Calculated properties

Compound & Space group & Case & Method & Remark & Result \\
\hline
rhombohedral NiCa$_{4}$O$_{6}$ & R$\bar{3}$c, rhombohedral & point defect Ni$_{\mathrm{i}}$ & r²SCAN with HSE06 band edges & further charges may be stable & unpaired electrons (charge +3) 1; unpaired electrons (charge +2) 0.00; unpaired electrons (charge +1) 1; unpaired electrons (charge 0) 2 \\
monoclinic CaH$_{2}$P$_{2}$O$_{7}$ & C2/c, monoclinic & point defect Li$_{\mathrm{Ca}}$ & r²SCAN with HSE06 band edges & further charges may be stable & zero phonon line (electron capture at charge 0) 5.16 eV; relaxation energy (electron capture at charge 0) 1.84 eV; mean phonon energy (electron capture at charge 0) 100 meV; lower bound on the Huang Rhys factor (electron capture at charge 0) 18.5; classical barrier to nonradiative capture (electron capture at charge 0) 1.50 eV; emission peak if radiative (electron capture at charge 0) 3.32 eV \\